triclinic YVS4 (space group P-1), at 1 GPa
functional: HSE06+D3
lowest q = 0 optical phonon frequency ν_opt (minus sign if imaginary): 81.33 cm-1

tetragonal Ag2Cu (space group I4/mcm)
functional: EAM (force field)
lowest q = 0 optical phonon frequency ν_opt (minus sign if imaginary): 63.70 cm-1

rhombohedral C5N4 (space group R3c)
functional: MACE-MPA-0+D3(BJ) (machine-learned potential)
lowest q = 0 optical phonon frequency ν_opt (minus sign if imaginary): 54.35 cm-1

rhombohedral In4GaAs3Sb2 (space group R3m), at 3 GPa
functional: N12
lowest q = 0 optical phonon frequency ν_opt (minus sign if imaginary): 24.88 cm-1

Nb2Pt (space group I4/mcm), +1.6% biaxial strain in the (001) plane
functional: hybrid DFT (HSE06)
lowest q = 0 optical phonon frequency ν_opt (minus sign if imaginary): 91.73 cm-1

tetragonal Sr4AuGa (space group P4/mmm)
functional: hybrid DFT (HSE06)
lowest q = 0 optical phonon frequency ν_opt (minus sign if imaginary): 26.81 cm-1

tetragonal KNaHgTe2 (space group I-4m2)
functional: DFT (LDA)
lowest q = 0 optical phonon frequency ν_opt (minus sign if imaginary): 58.42 cm-1

CaIrO3-type MgGeO3, +1% biaxial strain in the (100) plane, other dimensions held
functional: DFT (PBEsol)
lowest q = 0 optical phonon frequency ν_opt (minus sign if imaginary): 111.6 cm-1
orientationally averaged electronic relative permittivity ε_r,∞: 4.054
directionally averaged long-wavelength refractive index: 2.013
experimental value: unstrained MgGeO3 (phase not stated): refractive index = 1.759 (at 589 nm, greatest principal value)

tetragonal VTi2W3 (space group P4/mmm)
functional: MACE-MPA-0 (machine-learned potential)
lowest q = 0 optical phonon frequency ν_opt (minus sign if imaginary): 62.56 cm-1

LuCuO2 (space group P63/mmc), -1.5% biaxial strain in the (10-10) plane
functional: r2SCAN+D3(BJ)-ATM
lowest q = 0 optical phonon frequency ν_opt (minus sign if imaginary): 20.27 cm-1
orientationally averaged electronic relative permittivity ε_r,∞: 4.868
directionally averaged long-wavelength refractive index: 2.206

orthorhombic CdHg3Te4 (space group Amm2)
functional: Stillinger-Weber (force field)
lowest q = 0 optical phonon frequency ν_opt (minus sign if imaginary): 39.76 cm-1

monoclinic Hf2ZrIr6Pt3 (space group C2/m), -0.75% biaxial strain in the (001) plane
functional: PET-OMat-S (machine-learned potential)
lowest q = 0 optical phonon frequency ν_opt (minus sign if imaginary): 85.60 cm-1

Sc2InAlN4 (space group C2/m), -0.8% uniaxial strain along [100]
functional: PET-MAD-S 1.6 (machine-learned potential)
lowest q = 0 optical phonon frequency ν_opt (minus sign if imaginary): 172.0 cm-1

tetragonal Mg6ZnO7 (space group I4/mmm)
functional: rigid-ion Morse (force field)
lowest q = 0 optical phonon frequency ν_opt (minus sign if imaginary): 100.9 cm-1

tetragonal NbRh2Al (space group P4/mmm)
functional: hybrid DFT (HSE06)
lowest q = 0 optical phonon frequency ν_opt (minus sign if imaginary): 130.7 cm-1

Cs2PbF2At2 (space group I4/mmm), at 1.5 GPa
functional: DFT (PBEsol)
lowest q = 0 optical phonon frequency ν_opt (minus sign if imaginary): 26.16 cm-1
orientationally averaged electronic relative permittivity ε_r,∞: 4.636
directionally averaged long-wavelength refractive index: 2.153
Δn (n_e − n_o): 0.415

TiMoReS6 (space group Cm), at 4.5 GPa
functional: rVV10
lowest q = 0 optical phonon frequency ν_opt (minus sign if imaginary): 116.2 cm-1

As2OS2 (space group Cmc21)
functional: MACE-MPA-0+D3(BJ) (machine-learned potential)
lowest q = 0 optical phonon frequency ν_opt (minus sign if imaginary): -28.45 cm-1

trigonal Sn3Ge2Si3 (space group P3m1)
functional: GFN1-xTB (tight binding)
lowest q = 0 optical phonon frequency ν_opt (minus sign if imaginary): 14.89 cm-1

PdAlSb (space group F-43m), on the lattice of NiAlSb
functional: DFT (r2SCAN)
lowest q = 0 optical phonon frequency ν_opt (minus sign if imaginary): 220.7 cm-1

monoclinic Ag5Ge (space group C2/m)
functional: DFT (PBEsol)
lowest q = 0 optical phonon frequency ν_opt (minus sign if imaginary): 67.26 cm-1

tetragonal In2B2P3As (space group P-4m2)
functional: DFT (LDA)
lowest q = 0 optical phonon frequency ν_opt (minus sign if imaginary): 27.22 cm-1

tetragonal CaSn2Sb (space group P4/mmm)
functional: DFT (LDA)
lowest q = 0 optical phonon frequency ν_opt (minus sign if imaginary): 62.69 cm-1

half-Heusler HfRhBi
functional: DFT (PBEsol)
lowest q = 0 optical phonon frequency ν_opt (minus sign if imaginary): 137.3 cm-1